Calculated properties

Compound  Space group  Case  Theory  Ru–Al nearest-neighbour bond length for charge +1 [angstrom]
AlGaSb₂  P-4m2  interstitial Ru (Ruᵢ), an ordered alloy  HSE  2.67